Computed values

We ran GFN1-xTB (tight binding) on a 2D sheet of GeC (-0.8% uniaxial strain along a shortest lattice vector) and found that its strain energy Es is 1.089 meV atom⁻¹ and its 2D uniaxial stress σ (positive in tension) is -0.940 N/m.
When SnCd3Br8 in P-6m2, #187 is calculated with GLLB-SC, the directionally averaged hole effective mass (harmonic mean) is 1.874 m₀.
We ran PET-MAD-S 1.6 (machine-learned potential) on Cs2PtH3F3 in Fmm2, #42 and found that its volume per atom is 19.6 Å3/atom.
When TiWAs2 in Imm2, #44 (-0.5% biaxial strain in the (010) plane) is calculated with DFT-PBEsol, the d_max from As to its first coordination shell is 2.574 Å and the perpendicular strain ε⊥ along the (010) normal is 0.488 %.
We ran PBE+U on K2Bi2Co2O7 in C2/m and found that its unit cell dimension a is 10.19 Å, its unit-cell parameter b is 6.041 Å, its lattice constant c is 8.349 Å and its lattice parameter β (conventional cell) is 92.50 °.
When MgTi2O4 in Fd-3m (-1.6% biaxial strain in the (001) plane) is calculated with DFT-PBE, the calculated band gap Eg is 0.00 eV.
When DyNiSb in F-43m is calculated with DFT (r2SCAN), the net spin moment is 1.66 μB per atom.
When L12 AlFe3 is calculated with DFT-PBEsol, the net spin moment is 1.68 μB per atom. When AlFe3 (Fm-3m) is measured, the saturation moment per atom is 1.3 μB.